Computed values

With r2SCAN+rVV10, we obtain for the reaction O-H* + Si2Cl6 → O-Si(SiCl3)Cl2* + HCl at a full inhibitor layer of (dimethylamino)trimethylsilane (bound by SiMe3(NMe2) + H* → SiC3H9* + C2H7N; 2.8 per nm²), less one molecule per cell, on amorphous SiO₂ film surface with an areal OH density of 4.1/nm² (1.45 nm² supercell) (remark: one patch of a glass that a learned potential made; the slab has a lower form) a reacting H-Cl distance at the transition state of 1.64 angstrom, a reacting Si-O distance at the transition state of 1.78 angstrom, a reacting O-H distance at the transition state of 1.13 angstrom and a reacting Si-Cl distance at the transition state of 2.60 angstrom. With r2SCAN+rVV10, we obtain for the reaction O-H* + WCl5 → O-WCl4* + HCl at a full inhibitor layer of acetic acid (bound by AcOH + OH* → C2H3O2* + H2O; 5.4 per nm²) on amorphous Al₂O₃ film surface with an areal OH density of 7.2/nm² (1.11 nm² supercell) (remark: a surface atom is drawn up, over an unknown barrier; an unconfirmed saddle; one patch of a glass that a learned potential made; other bonds change too; the reference layer relaxed to a lower form; the slab has a lower form) a reacting H-Cl distance at the transition state of 1.45 angstrom, a reacting W-O distance at the transition state of 1.86 angstrom, a reacting O-H distance at the transition state of 1.35 angstrom and a reacting W-Cl distance at the transition state of 2.76 angstrom.